Task: estimate the DFT-PBEsol result for AgAuCs₂Te₂ [P-6m2].
Answer: bulk modulus B0 29 GPa